Simulation summary

hybrid DFT (HSE06) gives a complex of Al replacing Zr and Al replacing Zr (Al_Zr–Al_Zr) in hafnium zirconate in Pc (polar orthorhombic phase, Hf and Zr in alternate (001) planes, charge -1, spin 1/2, about C1 symmetry, nucleus: Zr with 7 O at 2.04 to 2.32 Å, 3.55 Å from the atom with the most spin) (remark: this charge is never the stable one; the isotropic part is numerically unsure by about 3 MHz; the isotropic part lacks core polarization) an isotropic ⁹¹Zr hyperfine coupling a of 4.15 MHz. hybrid DFT (HSE06) predicts that a complex of Sc replacing Zr and Ta replacing Zr (Sc_Zr–Ta_Zr) in monoclinic zirconium oxide in P2₁/c (charge +1, spin 1/2, about C1 symmetry, nucleus: Zr with 7 O at 2.06 to 2.23 Å, 2.2 Å from the atom with the most spin) (remark: the isotropic part is numerically unsure by about 3 MHz; the isotropic part lacks core polarization) has an isotropic ⁹¹Zr hyperfine coupling a of 10.1 MHz.